DFT results

Crystal; Symmetry; Theory; Result
Be₄Ac₃NdO₁₀(011) surface; P1, no. 1; r²SCAN; surface energy 1.2 J/m²
ZnNi₆Fe; P4/mmm, no. 123; r²SCAN; "largest atomic moment 3.14 μB; magnetisation 0.88 T; size of the spin polarisation at Fermi level 37 %; lead of parallel spins over the best other order 44 meV per magnetic atom"
MoLaBa₂O₆; C2/m, no. 12; r2SCAN+U; "theoretical least direct gap 1.11 eV; theoretical band gap with spin-orbit coupling 1.08 eV"
OsNb₄Ge₃; I4/mcm, no. 140; r²SCAN; "density 10.07 g/cm³; cohesive energy 6.07 eV/atom; states at Fermi level 0.647 per eV per atom"
LiLa3Y3Al3Te2Se12; P3; r2SCAN+rVV10; volume 26 Å³ per atom
SnCdAgLiSe₄; Pc, no. 7; r²SCAN; theoretical band gap 1.2 eV
Al2SiSe; I-42d; HSE06; theoretical least direct gap 1.95 eV
Y6Ni2Rh; Immm; r²SCAN; "density 5.82 g/cm³; energy above competing phases 37 meV/atom; cohesive energy 4.75 eV/atom; states at Fermi level 0.79 per eV per atom"